First-principles data

- Ca4Mg4Fe3H22 in P-43m: r²SCAN average QTAIM atomic volume of Ca 12.9 Å^3, average QTAIM atomic volume of Mg 5.5 Å^3, average QTAIM atomic volume of Fe 11.5 Å^3, average QTAIM atomic volume of H 8.4 Å^3
- Bi2 Sn2 Te5 in No. 164: r2SCAN+rVV10 average QTAIM atomic volume of Bi 27.7 Å^3, average QTAIM atomic volume of Sn 27.2 Å^3, average QTAIM atomic volume of Te 39.0 Å^3
- Au4 Ge3 Mg1 Sr2 in No. 115: r²SCAN average QTAIM atomic volume of Sr 19.0 Å^3, average QTAIM atomic volume of Mg 6.8 Å^3, average QTAIM atomic volume of Au 28.0 Å^3, average QTAIM atomic volume of Ge 20.2 Å^3
- Br8 Cd2 Cs1 Sc1 in No. 12: r2SCAN+rVV10 average QTAIM atomic volume of Cs 40.1 Å^3, average QTAIM atomic volume of Cd 20.8 Å^3, average QTAIM atomic volume of Sc 10.3 Å^3, average QTAIM atomic volume of Br 37.7 Å^3
- Ga2 Mg2 Sn1 in No. 127: r²SCAN average QTAIM atomic volume of Mg 6.9 Å^3, average QTAIM atomic volume of Ga 28.4 Å^3, average QTAIM atomic volume of Sn 31.3 Å^3
- WMo2 in Cmcm: r²SCAN average QTAIM atomic volume of W 16.8 Å^3, average QTAIM atomic volume of Mo 15.2 Å^3
- Sr3N in P63/mcm: r2SCAN+rVV10 average QTAIM atomic volume of Sr 41.7 Å^3, average QTAIM atomic volume of N 22.8 Å^3
- Ir2 La3 Y2 in No. 12: r²SCAN average QTAIM atomic volume of La 28.3 Å^3, average QTAIM atomic volume of Y 23.3 Å^3, average QTAIM atomic volume of Ir 36.7 Å^3
- Ca2 Cu3 Mg1 in No. 194: r²SCAN average QTAIM atomic volume of Ca 14.7 Å^3, average QTAIM atomic volume of Mg 9.6 Å^3, average QTAIM atomic volume of Cu 25.8 Å^3
- C6H6N4O3Pb in No. 2: r2SCAN+rVV10 average QTAIM atomic volume of Pb 22.1 Å^3, average QTAIM atomic volume of C 8.9 Å^3, average QTAIM atomic volume of O 16.4 Å^3, average QTAIM atomic volume of N 13.7 Å^3, average QTAIM atomic volume of H 4.2 Å^3
- Ba1 O6 Sr2 Te1 in No. 148: r²SCAN average QTAIM atomic volume of Ba 23.6 Å^3, average QTAIM atomic volume of Sr 18.0 Å^3, average QTAIM atomic volume of Te 8.5 Å^3, average QTAIM atomic volume of O 15.6 Å^3
- Pd3 Pt3 Zn1 in No. 176: r²SCAN average QTAIM atomic volume of Pd 14.9 Å^3, average QTAIM atomic volume of Pt 16.3 Å^3, average QTAIM atomic volume of Zn 10.9 Å^3
- Na3VSi4O11·H2O in No. 2: r2SCAN+U average QTAIM atomic volume of Na 8.9 Å^3, average QTAIM atomic volume of V 8.0 Å^3, average QTAIM atomic volume of H 2.0 Å^3, average QTAIM atomic volume of Si 2.8 Å^3, average QTAIM atomic volume of O 17.1 Å^3
- Ni2PtAu in Pmmm: r²SCAN average QTAIM atomic volume of Ni 10.4 Å^3, average QTAIM atomic volume of Pt 16.6 Å^3, average QTAIM atomic volume of Au 17.3 Å^3
- Cs2NaTl3Cl6 in C2/m: r2SCAN+rVV10 average QTAIM atomic volume of Cs 37.8 Å^3, average QTAIM atomic volume of Na 10.0 Å^3, average QTAIM atomic volume of Tl 33.8 Å^3, average QTAIM atomic volume of Cl 34.9 Å^3
- Zr3NiAl2N in Fd-3m: r²SCAN average QTAIM atomic volume of Zr 15.0 Å^3, average QTAIM atomic volume of Ni 22.9 Å^3, average QTAIM atomic volume of Al 14.3 Å^3, average QTAIM atomic volume of N 12.0 Å^3
- ZnCoRhO4 in Imma: r2SCAN+U average QTAIM atomic volume of Zn 10.8 Å^3, average QTAIM atomic volume of Co 7.2 Å^3, average QTAIM atomic volume of Rh 11.5 Å^3, average QTAIM atomic volume of O 10.5 Å^3
- ZrRh4Zn2Ge in P4/mmm: r²SCAN average QTAIM atomic volume of Zr 12.1 Å^3, average QTAIM atomic volume of Rh 16.9 Å^3, average QTAIM atomic volume of Zn 11.2 Å^3, average QTAIM atomic volume of Ge 12.6 Å^3
- Mo1 Nb1 Ti2 in No. 216: r²SCAN average QTAIM atomic volume of Ti 12.1 Å^3, average QTAIM atomic volume of Nb 19.2 Å^3, average QTAIM atomic volume of Mo 24.0 Å^3
- Br2 La4 Os1 Pt1 in No. 10: r2SCAN+rVV10 average QTAIM atomic volume of La 24.4 Å^3, average QTAIM atomic volume of Os 33.0 Å^3, average QTAIM atomic volume of Pt 34.0 Å^3, average QTAIM atomic volume of Br 36.3 Å^3
- Zr2NiBi in P21/m: r²SCAN average QTAIM atomic volume of Zr 16.3 Å^3, average QTAIM atomic volume of Ni 20.1 Å^3, average QTAIM atomic volume of Bi 30.7 Å^3
- In1 Nb14 W1 in No. 123: r²SCAN average QTAIM atomic volume of Nb 17.6 Å^3, average QTAIM atomic volume of W 21.0 Å^3, average QTAIM atomic volume of In 21.5 Å^3
- Cs2 O8 P2 Sn1 in No. 147: r²SCAN average QTAIM atomic volume of Cs 35.1 Å^3, average QTAIM atomic volume of Sn 9.5 Å^3, average QTAIM atomic volume of P 2.8 Å^3, average QTAIM atomic volume of O 16.1 Å^3
- As1 C2 Ga1 Nb4 in No. 187: r²SCAN average QTAIM atomic volume of Nb 13.1 Å^3, average QTAIM atomic volume of Ga 20.1 Å^3, average QTAIM atomic volume of C 11.7 Å^3, average QTAIM atomic volume of As 19.6 Å^3
- Ge2TeSe in Pm: r2SCAN+rVV10 average QTAIM atomic volume of Ge 20.3 Å^3, average QTAIM atomic volume of Te 32.5 Å^3, average QTAIM atomic volume of Se 28.8 Å^3
- Gd2W4O15 in P21/c: r²SCAN average QTAIM atomic volume of Gd 14.7 Å^3, average QTAIM atomic volume of W 11.2 Å^3, average QTAIM atomic volume of O 17.3 Å^3
- InF in Pnma: r2SCAN+rVV10 average QTAIM atomic volume of In 24.1 Å^3, average QTAIM atomic volume of F 13.7 Å^3
- Bi1 P1 Pt4 in No. 12: r²SCAN average QTAIM atomic volume of Pt 18.4 Å^3, average QTAIM atomic volume of Bi 20.3 Å^3, average QTAIM atomic volume of P 11.8 Å^3
- F6 Li1 Mn1 Na2 in No. 14: r2SCAN+U average QTAIM atomic volume of Na 8.1 Å^3, average QTAIM atomic volume of Li 3.0 Å^3, average QTAIM atomic volume of Mn 7.4 Å^3, average QTAIM atomic volume of F 14.1 Å^3
- Cl1 Na3 in No. 123: r2SCAN+rVV10 average QTAIM atomic volume of Na 26.9 Å^3, average QTAIM atomic volume of Cl 35.3 Å^3
- InSn(BF4)F2 in C2: r2SCAN+rVV10 average QTAIM atomic volume of In 36.6 Å^3, average QTAIM atomic volume of Sn 25.4 Å^3, average QTAIM atomic volume of B 1.0 Å^3, average QTAIM atomic volume of F 15.6 Å^3
- Ta3V4Sn in P4/mmm: r²SCAN average QTAIM atomic volume of Ta 18.9 Å^3, average QTAIM atomic volume of V 12.8 Å^3, average QTAIM atomic volume of Sn 22.1 Å^3